At the HSE level, an O vacancy with added H and F near the interface of Si4O5N2 on Si(001) (0.3 Å into the a-Si₄O₅N₂ from interface 1) (remark: one site in one model; its depth differs with its charge; not checked against measurements) shows a binding energy (positive if bound) relative to a free H atom and a free F atom (charge 0 before and after) of 7.71 eV, a binding energy (positive if bound) relative to a free H atom and a free F atom (Fermi level at the VBM of Si) of 7.71 eV, a binding energy (positive if bound) relative to a free H atom and a free F atom (Fermi level at mid-gap of Si) of 7.71 eV and a binding energy (positive if bound) relative to a free H atom and a free F atom (Fermi level at the CBM of Si) of 7.71 eV. At the r²SCAN level, an O vacancy with added H and F near the interface of amorphous Al2O3 on β-Ga2O3(-201) (1.1 Å into the amorphous Al2O3 from interface 1) (remark: one site in one model; a lower structure may be missing; its depth differs with its charge; not checked against measurements) shows a binding energy (positive if bound) relative to a free H atom and a free F atom (charge +2 before and after) of 9.54 eV, a binding energy (positive if bound) relative to a free H atom and a free F atom (Fermi level at the VBM of β-Ga2O3) of 9.54 eV and a binding energy (positive if bound) relative to a free H atom and a free F atom (Fermi level at mid-gap of β-Ga2O3) of 9.54 eV.